Simulation summary

V5GaC2 (Immm), temperature: 300; Boltzmann equation in PET-MAD, on a structure that the potential relaxed and DFT didn't (remark: without scattering by electrons; metallic, and in good metals electrons carry most of the heat; the lattice part leaves out scattering by electrons, so may be too high); average lattice thermal conductivity at 300 K from the Boltzmann transport equation with a machine-learned potential 26.20 W/mK; largest eigenvalue of the κl tensor at 300 K (MLIP + BTE) 38.73 W/mK; phonon thermal conductivity κph in the direction where it is lowest, from the Boltzmann equation with an ML potential at 300 K 17.23 W/mK; lattice thermal conductivity anisotropy ratio κ_max/κ_min at 300 K (BTE, machine-learned potential) 2.25; average isotopically pure lattice thermal conductivity at 300 K (BTE, machine-learning potential) 26.71 W/mK; a-axis lattice thermal conductivity at 300 K (BTE, machine-learned potential) 38.73 W/mK
Cu2MgSnTe4 (I-42m), temperature: 300; Boltzmann equation in PET-MAD, on a structure that the potential relaxed and DFT didn't; average lattice thermal conductivity at 300 K from the Boltzmann transport equation with a machine-learned potential 7.04 W/mK; largest eigenvalue of the κl tensor at 300 K (MLIP + BTE) 7.46 W/mK; phonon thermal conductivity κph in the direction where it is lowest, from the Boltzmann equation with an ML potential at 300 K 6.20 W/mK; lattice thermal conductivity anisotropy ratio κ_max/κ_min at 300 K (BTE, machine-learned potential) 1.20; average isotopically pure lattice thermal conductivity at 300 K (BTE, machine-learning potential) 7.19 W/mK; avg. phonon linewidth/frequency (300 K, BTE, ML potential) 1.26 %